Ba4N2HBr (space group R-3m), neutral Ba vacancy (6-fold site), 32-atom cell by DD-PBE0 -> calculated largest gap near EF 1.022 eV, calculated E_LUMO − E_HOMO 0.831 eV, total magnetization of the cell 2 μB, largest local magnetic moment (spin contribution) 0.635 μB
cubic Ag₄MoWO₈ (space group F4̄3m) by r²SCAN (remark: doubtful: the cell and its end members may not have kept one structure) -> ΔE_mix vs. Fd3̄m Ag₂MoO₄ and Fd3̄m Ag₂WO₄ -0.212 meV/atom
monoclinic NiTe₅ (space group P2/m) by GGA-PBEsol -> calculated band gap 0.0 eV
orthorhombic NbAu (space group Cmme), W_Nb center, substitution level 1/16 by GGA-PBEsol -> ΔE_sub 0.6 eV
tetragonal Ca₈PdAu₅ (space group I4̄), neutral Nᵢ center, 28-atom supercell, referenced to the pure elements by r²SCAN -> E_form -0.7 eV
trigonal CaMgPt₂Al₂ (space group P3̄m1) by MACE-MPA-0 (machine-learned potential) -> G_VRH 33.39 GPa, Young's modulus (Voigt–Reuss–Hill average) 85.69 GPa, elastic stiffness constant C11 156.5 GPa, elastic stiffness constant C12 76.91 GPa, elastic stiffness constant C13 35.52 GPa, elastic stiffness constant C33 64.36 GPa
tetragonal La₂Ir₄InGa₃ (space group P4̄m2), Pb_In center, substitution level 1/4 by r²SCAN -> average DOS within approximately ±0.4 eV of the Fermi level 0.459 states/eV per atom
monoclinic ZrTaC (space group C2/m) by HSE -> calculated band gap 0.0 eV